First-principles data

NaLiSnWN4 (I-4) by r2SCAN+rVV10 => modulus of rigidity 44 GPa, Young's modulus 113 GPa
Ta₆Au₇C₄ (R-3m) by r2SCAN => modulus of rigidity 74 GPa, Young's modulus 197 GPa